formula	symmetry	case	method	result
Mg₂SiSe₆S	R3, rhombohedral	2D sheet, 2L	PBE+D3(BJ)	mean distance to the nearest neighbour 2.329 Å; height between the outermost atoms 10.06 Å; mean spacing of the layers 6.598 Å
RuNi (101)	P4/mmm, tetragonal	4.2 Å slab	DFT (PBE)	mean distance to the nearest neighbour 2.477 Å; distance between the film's outermost nuclei 2.092 Å; shortest distance between two atoms 2.418 Å
CaAl2C2	P2/m	(110) surface, 10.0 Å film	DFT (PBE)	mean distance to the nearest neighbour 2.034 Å; distance between the film's outermost nuclei 8.381 Å; shortest distance between two atoms 1.503 Å
niccolite (nickel arsenide)	-	(11-20) facet, 7.3 Å slab	DFT (PBE)	mean distance to the nearest neighbour 2.362 Å; distance between the film's outermost nuclei 5.604 Å; shortest distance between two atoms 2.318 Å